DFT results

DFT-PBEsol run on tetragonal TaNi4Al5 (space group P4/mmm) (remark: without LO-TO splitting) finished: maximum zone-center phonon frequency (no LO-TO splitting) = 364 cm⁻¹
DFT-PBEsol run on tetragonal MnFe5Ni4 (space group P4mm) (remark: without LO-TO splitting) finished: maximum zone-center phonon frequency (no LO-TO splitting) = 325 cm⁻¹
PET-OMat-S (machine-learned potential) run on tetragonal CaGa2SiN4 (space group I-42m) (remark: without LO-TO splitting) finished: maximum zone-center phonon frequency (no LO-TO splitting) = 793 cm⁻¹
PET-OMat-S (machine-learned potential) run on rhombohedral Ti3In2 (space group R-3m) (remark: without LO-TO splitting) finished: maximum zone-center phonon frequency (no LO-TO splitting) = 230 cm⁻¹
PET-OMat-S (machine-learned potential) run on rhombohedral La2PtAl6Si4 (space group R-3m) (remark: without LO-TO splitting) finished: maximum zone-center phonon frequency (no LO-TO splitting) = 365 cm⁻¹
DFT-PBEsol run on rhombohedral CaLaPTe (space group R3m) (remark: without LO-TO splitting) finished: maximum zone-center phonon frequency (no LO-TO splitting) = 235 cm⁻¹
EAM (force field) run on tetragonal Fe5PtPd3Ni (space group P4mm) (remark: without LO-TO splitting) finished: maximum zone-center phonon frequency (no LO-TO splitting) = 283 cm⁻¹
DFT-PBEsol run on cubic Fr2ScInCl6 (space group Fm-3m) (remark: without LO-TO splitting) finished: maximum zone-center phonon frequency (no LO-TO splitting) = 283 cm⁻¹
PET-MAD-S 1.6 (machine-learned potential) run on hexagonal Y2CuAs2 (space group P6_3/mmc) (remark: without LO-TO splitting) finished: maximum zone-center phonon frequency (no LO-TO splitting) = 240 cm⁻¹
PET-OMAD-S (machine-learned potential) run on LaAuIn (space group Pnma) (remark: without LO-TO splitting) finished: maximum zone-center phonon frequency (no LO-TO splitting) = 169 cm⁻¹
PET-OMAD-S (machine-learned potential) run on Ga4Se3Te3 (space group Cm) (remark: without LO-TO splitting) finished: maximum zone-center phonon frequency (no LO-TO splitting) = 272 cm⁻¹
DFT-PBEsol run on tetragonal Mg8La (space group I4/mmm) (remark: without LO-TO splitting) finished: maximum zone-center phonon frequency (no LO-TO splitting) = 236 cm⁻¹
PET-OMat-S (machine-learned potential) run on tetragonal FeIrPt6 (space group I4/mmm) (remark: without LO-TO splitting) finished: maximum zone-center phonon frequency (no LO-TO splitting) = 209 cm⁻¹
DFT-PBEsol run on rhombohedral Cu4GaTe5 (space group R3m) (remark: without LO-TO splitting) finished: maximum zone-center phonon frequency (no LO-TO splitting) = 237 cm⁻¹
SevenNet-l3i5 (machine-learned potential) run on trigonal Ti6NO (space group P-31c) (remark: without LO-TO splitting) finished: maximum zone-center phonon frequency (no LO-TO splitting) = 488 cm⁻¹
PET-OMat-S (machine-learned potential) run on tetragonal Nb4VRu (space group P4/mmm) (remark: without LO-TO splitting) finished: maximum zone-center phonon frequency (no LO-TO splitting) = 253 cm⁻¹
MACE-MPA-0 (machine-learned potential) run on hexagonal V4AgGaC2 (space group P-6m2) (remark: without LO-TO splitting) finished: maximum zone-center phonon frequency (no LO-TO splitting) = 525 cm⁻¹
MACE-MPA-0 (machine-learned potential) run on orthorhombic InGa2Sb3 (space group Cmc2_1) (remark: without LO-TO splitting) finished: maximum zone-center phonon frequency (no LO-TO splitting) = 200 cm⁻¹
SevenNet-l3i5 (machine-learned potential) run on tetragonal Ta4Al5 (space group I4/mmm) (remark: without LO-TO splitting) finished: maximum zone-center phonon frequency (no LO-TO splitting) = 356 cm⁻¹
DFT-PBEsol run on monoclinic ordered Ga0.8Al0.2P0.8Sb0.2 (space group Cm) (remark: without LO-TO splitting) finished: maximum zone-center phonon frequency (no LO-TO splitting) = 435 cm⁻¹
MACE-MPA-0 (machine-learned potential) run on orthorhombic FeCoNi3 (space group Cmcm) (remark: without LO-TO splitting) finished: maximum zone-center phonon frequency (no LO-TO splitting) = 258 cm⁻¹
DFT-PBEsol run on trigonal Cs2KI3 (space group P-3m1) (remark: without LO-TO splitting) finished: maximum zone-center phonon frequency (no LO-TO splitting) = 109 cm⁻¹
MEAM (force field) run on Pd8Al (space group I4/mmm) (remark: without LO-TO splitting) finished: maximum zone-center phonon frequency (no LO-TO splitting) = 229 cm⁻¹
DFT-PBEsol run on orthorhombic CaPdIn2 (space group Cmcm) (remark: without LO-TO splitting) finished: maximum zone-center phonon frequency (no LO-TO splitting) = 193 cm⁻¹